DFT results

1. hexagonal Sc$_{2}$Co$_{3}$Ir$_{3}$B$_{4}$ in P6/mmm, under +1.12% shear between [1$\bar{1}$00] and [0001]: CHGNet 0.3.0 (machine-learned potential) energy difference ΔE with respect to the unstrained lattice 0.270 meV per atom, τ$_{shear}$ 0.619 GPa